Computed values

Crystal  Symmetry  Method  Result
Sr2Pt2Sn3  C2/m  r2SCAN meta-GGA  EFG tensor eigenvalue Vzz for Sr -5.62 ×10²¹ V/m²; asymmetry parameter of the electric field gradient at Sr 0.74; Sr quadrupolar coupling constant CQ (absolute value) 41.5 MHz; highest zero-field quadrupole resonance frequency of the Sr nuclei 6.59 MHz
C20H14ClN  P-1  r²SCAN+rVV10  EFG tensor eigenvalue Vzz for N -9.44 ×10²¹ V/m²; asymmetry parameter of the electric field gradient at N 0.22; N quadrupolar coupling constant CQ (absolute value) 4.67 MHz; highest zero-field quadrupole resonance frequency of the N nuclei 3.75 MHz; EFG tensor eigenvalue Vzz for Cl 34.1 ×10²¹ V/m²; asymmetry parameter of the electric field gradient at Cl 0.12
Sr2TiVO6  C2/m  r²SCAN+U  EFG tensor eigenvalue Vzz for Sr -0.96 ×10²¹ V/m²; asymmetry parameter of the electric field gradient at Sr 0.27; Sr quadrupolar coupling constant CQ (absolute value) 7.09 MHz; highest zero-field quadrupole resonance frequency of the Sr nuclei 1.18 MHz; EFG tensor eigenvalue Vzz for Ti -1.18 ×10²¹ V/m²; asymmetry parameter of the electric field gradient at Ti 0.25
C15 MgZn2  -  r2SCAN meta-GGA  EFG tensor eigenvalue Vzz for Mg 0.00 ×10²¹ V/m²; EFG tensor eigenvalue Vzz for Zn -1.53 ×10²¹ V/m²; asymmetry parameter of the electric field gradient at Zn 0.00; Zn quadrupolar coupling constant CQ (absolute value) 4.51 MHz; highest zero-field quadrupole resonance frequency of the Zn nuclei 1.35 MHz